monoclinic HfO2 (space group P21/c), S on O's site next to Sc on Hf's site, charge 0, spin 1/2, on the O site with 3 Hf at a mean 2.08 Å, about C1 symmetry, nucleus: O with 3 Hf at 2.07 to 2.13 Å, 2.62 Å from the atom with the most spin by PBEsol on HSE06 geometries (remark: this charge is never the stable one) => isotropic hyperfine parameter a for ¹⁷O -3.94 MHz, ¹⁷O anisotropic HFCC A_aniso (A∥ = A_iso + 2A_aniso) -4.61 MHz, e²qQ/h for ¹⁷O -1.12 MHz, site spin magnetisation (Voronoi-cell integration) 0.029 electrons
α-Al₂O₃, La replacing Al neighboring the O self-interstitial, charge +1, spin 1/2, about C1 symmetry, nucleus: O with 1 O at 1.32 Å, 2 Al at 1.89 to 2.09 Å and 1 La at 2.61 Å, 1.32 Å from the atom with the most spin by DD-PBE0 on HSE06 geometries => isotropic hyperfine parameter a for ¹⁷O -30.8 MHz, ¹⁷O anisotropic HFCC A_aniso (A∥ = A_iso + 2A_aniso) -58.4 MHz, e²qQ/h for ¹⁷O -14.8 MHz, site spin magnetisation (Voronoi-cell integration) 0.300 electrons
baddeleyite (ZrO₂), Cl replacing O neighboring Ta replacing Zr, charge -1, spin 1/2, on the O site with 3 Zr at a mean 2.09 Å, about C1 symmetry, nucleus: O with 2 Zr at 2.06 to 2.13 Å and 1 Ta at 2.09 Å, 2.09 Å from the atom with the most spin by HSE06 (remark: this charge is never the stable one) => isotropic hyperfine parameter a for ¹⁷O 2.69 MHz, ¹⁷O anisotropic HFCC A_aniso (A∥ = A_iso + 2A_aniso) -2.67 MHz, site spin magnetisation (Voronoi-cell integration) 0.025 electrons, net p-electron spin within the atom's projector augmented-wave sphere -0.001 electrons